Simulation summary

a Si dangling bond (backed by three C) near the interface of nitrided SiO2 on the polar faces of 4H-SiC (0.7 Å into the 4H-SiC from interface 1, the Si face, (0001), of 4H-SiC against nitrided SiO2, total charge 0, reaction: Si• + H2O → Si-OH + H) was studied in r2SCAN+rVV10 (remark: one path at one site in one model; the bonds that change differ from those named; not checked against measurements), where its forward energy barrier equals 0.78 eV, its reverse reaction barrier equals 0.79 eV and its ΔE_rxn equals -0.01 eV.